[PET-OMAD-S (machine-learned potential)] ZnCu2AsS4 (I-42m): mean atomic volume = 19 A^3/atom
[r2SCAN+SOC] L12 Ni3Au: DOS within ~0.2 eV of EF = 1.401 states/eV per atom, largest local spin magnetic moment μ_spin = 0.702 μ_B, maximum absolute site-resolved orbital moment m_orb = 0.042 μ_B
[r2SCAN] GaAl2Zn3Ir6 (Immm), +2.4% shear strain between [001] and [010]: DOS within ~0.4 eV of EF = 0.265 states/eV per atom, elastic strain energy = 3.251 meV atom⁻¹, shear component of the stress tensor = 3.196 GPa
[r2SCAN] HgCdS2 (P3m1), 4 + 4 superlattice: average κL at room temperature = 1.508 W m-1 K-1, phonon thermal conductivity perpendicular to the c-axis at room temperature = 1.816 W m-1 K-1, orientation-averaged phonon thermal conductivity at room temperature for isotopically pure material = 1.538 W m-1 K-1